Q: What does a mean-field microkinetic model on rev-vdW-DF2 (worse than guessing on published processes) give for Ir deposition on an Ir(111) substrate by thermal ALD with sequential exposures to IrCl3 and then CH3CH(CH3)OH (doses: 10 Pa for 2 s then 100 Pa for 10 s, with 5 s purges) (remark: this model missed its lab check; by-products leave only because the model's crowding weakens their binding; unlimited, CVD-like growth from an endless supply of gas; growth may be false, as a reactant would probably just condense)?
A: The net number of Ir atoms deposited per unit area per cycle at 200 °C is 0.16 atoms/nm² and the net number of Ir atoms deposited per unit area per cycle at 300 °C is 26 atoms/nm².